Simulation summary

When substitutional Sb on the Zn site (Sb_{Zn}) in InZn2AgS4 in #121 (1 in 10) is calculated with DFT-PBEsol, the net magnetic moment of the simulation cell (spin only) is 0.926 μ_B and the largest on-site spin moment is 0.252 μ_B.